Simulation summary

Compound, Space group, System, Method, Remark, Ionization potential (IP) [eV]
ordered Sc0.5Ga0.5N (010), No. 12, 6.2 Å thick, HSE06, "doubtful: the cells may differ in a second way, such as a distortion that only some of them made, so their differences needn't come from the stated change", 4.6
CsMnInCl6 (11-20), No. 149, 6.5 Å thick, r2SCAN+rVV10, -, 6.7
CdZn2SSe2, I-4m2, "(100) surface, 8.0 Å film", r2SCAN, -, 5.9
PbTe2 (001), No. 58, 4.7 Å thick, r2SCAN, -, 4.8